Crystal & Space group & Functional & Elastic constant C44 [GPa] & Poisson's ratio (Hill average) & Longitudinal speed of sound in a polycrystal [km/s] & Transverse speed of sound in a polycrystal [km/s] & Elastic Debye temperature [K] \\
\hline
FeCoPt6 & I4/mmm & SevenNet-0 (machine-learned potential) & 55.56 & 0.342 & 3.512 & 1.720 & 235.4 \\
SrMg2La & No. 225 & WC & 28.90 & 0.242 & 3.857 & 2.249 & 232.9 \\